DFT results

When Pd2AuO4 in I4_1/a, no. 88 is calculated with DFT-r2SCAN, the Pd–O nearest-neighbor distance is 1.98 angstrom and the Au–O nearest-neighbor distance is 2.00 angstrom.
When Sr2Cu3Ga4Al in P-4m2, no. 115 is calculated with DFT-r2SCAN, the Cu–Ga nearest-neighbor distance is 2.51 angstrom, the Ga–Al nearest-neighbor distance is 2.57 angstrom and the Sr–Ga nearest-neighbor distance is 3.25 angstrom.
We ran DFT-r2SCAN on Sm(OH)2F in P21/m and found that its O–H nearest-neighbor distance is 0.96 angstrom and its Sm–F nearest-neighbor distance is 2.40 angstrom.
When Y4Fe3IrSi4 in P-4m2 is calculated with DFT-r2SCAN, the Fe–Si nearest-neighbor distance is 2.39 angstrom, the Ir–Si nearest-neighbor distance is 2.39 angstrom, the Y–Fe nearest-neighbor distance is 2.96 angstrom and the Y–Si nearest-neighbor distance is 2.99 angstrom.
When Ba8P5I in I-4, no. 82 is calculated with r²SCAN+rVV10, the Ba–P nearest-neighbor distance is 3.16 angstrom and the Ba–I nearest-neighbor distance is 3.49 angstrom.
We ran DFT-r2SCAN on MgIn in R-3m, no. 166 and found that its Mg–In nearest-neighbor distance is 3.07 angstrom.
When NaCaInBr4 in Imma is calculated with r²SCAN+rVV10, the Ca–Br nearest-neighbor distance is 2.86 angstrom, the Na–Br nearest-neighbor distance is 2.91 angstrom and the In–Br nearest-neighbor distance is 3.08 angstrom.
When Zr2FeZn3 in R-3m, no. 166 is calculated with DFT-r2SCAN, the shortest Zn–Zn bond length is 2.57 angstrom, the Fe–Zn nearest-neighbor distance is 2.60 angstrom and the Zr–Fe nearest-neighbor distance is 3.02 angstrom.
When SrRuF6 in C2, no. 5 is calculated with DFT-r2SCAN, the Ru–F nearest-neighbor distance is 1.88 angstrom and the Sr–F nearest-neighbor distance is 2.40 angstrom.
We ran r²SCAN+rVV10 on Ba5SiSb2 in Pnma, no. 62 and found that its Ba–Si nearest-neighbor distance is 3.20 angstrom and its Ba–Sb nearest-neighbor distance is 3.56 angstrom.
We ran DFT-r2SCAN on HfNi11P in C2/m, no. 12 and found that its Ni–P nearest-neighbor distance is 2.21 angstrom, its shortest Ni–Ni bond length is 2.28 angstrom and its Hf–Ni nearest-neighbor distance is 2.82 angstrom.
We ran r²SCAN+rVV10 on Bi4Te2O9Br2 in P4mm, no. 99 and found that its Te–O nearest-neighbor distance is 1.86 angstrom, its Bi–O nearest-neighbor distance is 2.25 angstrom and its Bi–Br nearest-neighbor distance is 3.26 angstrom.
We ran DFT-r2SCAN on ordered NbIrGe0.5Si0.5 in Pm, no. 6 and found that its Ir–Si nearest-neighbor distance is 2.54 angstrom, its Nb–Ir nearest-neighbor distance is 2.54 angstrom and its Ir–Ge nearest-neighbor distance is 2.58 angstrom.
When InTiPSe5 in C2/m, no. 12 is calculated with r²SCAN+rVV10, the P–Se nearest-neighbor distance is 2.13 angstrom, the Ti–Se nearest-neighbor distance is 2.44 angstrom and the In–Se nearest-neighbor distance is 3.11 angstrom.
When K3FeOs2O9 in P-3m1, no. 164 is calculated with r²SCAN+U, the Os–O nearest-neighbor distance is 1.87 angstrom, the Fe–O nearest-neighbor distance is 2.03 angstrom and the K–O nearest-neighbor distance is 2.74 angstrom.
We ran DFT-r2SCAN on Ca2Au2In3Al in Cm and found that its Au–Al nearest-neighbor distance is 2.63 angstrom, its Au–In nearest-neighbor distance is 2.81 angstrom and its Ca–Au nearest-neighbor distance is 3.00 angstrom.